Ba4Au3Al (space group Pmm2), neutral Al-on-Au antisite (site 2 of 3), 32-atom cell, from the pure elements by DFT-HSE06 (remark: doubtful: it includes the strain energy of another functional's geometry) → formation energy 1.24 eV
CeFe2P2 (space group #139) by DFT-HSE06 → density of states within about 0.4 eV of the Fermi energy 0.344 states/eV per atom
WGe2 (space group #139), copper substitutional on germanium, substitution level 1/18 by DFT-PBEsol → density of states within about 0.4 eV of the Fermi energy 0.324 states/eV per atom
delta-Pd2Al3 (space group P-3m1), Ca substituting for Pd, 1 in 18 by DFT-PBEsol → ΔE_sub 3.73 eV
Pb2Ti3O8 (space group #2), antimony substitutional on lead, substitution level 1/4 by TASK → total magnetization of the cell 1 Bohr magnetons, maximum local spin moment 0.719 Bohr magnetons
RhAsS (space group #29), (0 1 0) slab, 17.3 Å thick film by PBEsol+DMFT → maximum long-time d-shell magnetic moment in the paramagnetic phase 0.042 Bohr magnetons, highest instantaneous on-site magnetic moment of the d electrons 1.194 Bohr magnetons
Hf2Ir (space group #139), (0 0 1) slab, 10.4 Å thick film by DFT-r2SCAN → specific surface energy 2.22 J m⁻²
CsNa2AgO2 (space group #69) by PBEsol+U → calculated energy gap 1.82 eV
Mg2C (space group #225), palladium substitutional on magnesium, with 6.25% palladium by revTPSS → calculated largest energy gap near the Fermi level 0.848 eV, calculated E_LUMO − E_HOMO 0.000 eV
CsTlBr2 (space group #166), chlorine substitutional on bromine, substitution level 1/14 by DFT-PBEsol → calculated largest energy gap near the Fermi level 3.076 eV, calculated E_LUMO − E_HOMO 3.076 eV
RhF3 (space group #227), neutral fluorine vacancy, supercell size: 32 atoms, chemical potential limit: F-rich by r2SCAN+D3(BJ) → formation energy 4.36 eV
VIrGa (space group #189), (10-10) slab, 6.2 Å thick film by DFT-PBEsol → specific surface energy 2.60 J m⁻²
CaCoF4 (space group #88), (0 0 1) slab, 5.5 Å thick film by HSEsol → conduction band minimum below the vacuum level 2.30 eV
CdI2-type NiO2, indium substitutional on nickel, substitution level 1/9 by r2SCANh → calculated largest energy gap near the Fermi level 1.078 eV, calculated E_LUMO − E_HOMO 0.000 eV
MoFe2Pt3 (space group P4/mmm), (110) surface, 3.8 Å film by DFT-HSE06 → calculated energy gap 0.00 eV
Pt4Sn (space group #15) by DFT-r2SCAN → density of states within about 0.4 eV of the Fermi energy 0.550 states/eV per atom
Ni3Sb (space group #223) by r2SCAN+SOC → density of states within about 0.4 eV of the Fermi energy 1.093 states/eV per atom
Au13Cu2 (space group P-1) by EAM (force field) → G_Hill 18.75 GPa, Young's modulus E in the Hill approximation 54.39 GPa, polycrystalline Poisson's ratio ν (Hill average) 0.451, polycrystalline longitudinal elastic wave velocity vl 3.352 km s⁻¹, polycrystalline shear wave velocity 1.004 km s⁻¹, Debye temperature derived from elastic moduli 135.2 K
Ba3Au (space group #63), neutral interstitial hydrogen, 24 atoms per supercell by DFT-r2SCAN → maximum host-atom displacement Δr_max 0.543 Å
1T-TiS2 (space group #164), carbon substitutional on sulfur, substitution level 1/18 by r2SCAN+rVV10 → lattice constant a 3.398 Å, c-axis lattice parameter 5.628 Å, ⟨d⟩ from the doped site to its 3 NNs 1.969 Å, change in cell volume per atom -2.658 %
Cd2Hg3STe4 (space group #8) by DFT-HSE06 → calculated E_LUMO − E_HOMO 0.144 eV
IrNi4 (space group #87), (1 0 0) slab, 8.4 Å thick film by DFT-HSE06 → magnetic moment 0.95 μB/atom
Hf4Zr2C3N3 (space group #25), neutral hafnium vacancy (site 4 of 4), 24 atoms per supercell by DFT-r2SCAN → mean outward relaxation of the nearest neighbours around the defect 0.134 Å, maximum host-atom displacement Δr_max 0.159 Å
Sn5Se5S (space group #12) by HSE12s → calculated energy gap 0.00 eV
BaTi4O6 (space group #123), neutral titanium vacancy (4-fold site), 33 atoms per supercell by DFT-r2SCAN → density of states within about 0.4 eV of the Fermi energy 0.359 states/eV per atom
ZrSn2Se6 (space group #148), atomically thin sheet, 3L by r2SCAN+D3(BJ) → conduction band minimum below the vacuum level 5.78 eV
Ir2Rh (space group #139), (1 0 1) slab, 10.5 Å thick film by rSCAN → density of states within about 0.2 eV of the Fermi energy 1.177 states/eV per atom
KPbF2Br (space group Cmcm), (100) surface, 8.9 Å film by r2SCAN+SOC (remark: doubtful: it includes the strain energy of another functional's geometry) → specific surface energy 0.33 J m⁻²
Rb2Ti6O13 (space group #12) by DFT-r2SCAN → lattice constant a 15.96 Å, length of lattice vector b 3.811 Å, c-axis lattice parameter 9.116 Å
Y8RuCu2 (space group #12) by DFT-PBEsol → V/N 24.6 A^3/atom
Cd4ZnS5 (space group #44), (1 0 0) slab, 8.1 Å thick film by DFT-HSE06 → specific surface energy 0.38 J m⁻²
Ga4AlPSb4 (space group #44), (1 0 0) slab, 6.4 Å thick film by DFT-r2SCAN → ionization potential 4.78 eV